DFT results

1. MgZn2O3 (P3m1, no. 156): PBEsol a-axis lattice constant 3.229 Å, length of lattice vector c 7.862 Å, calculated density 4.749 g/cm3, ⟨dNN⟩ 1.969 Å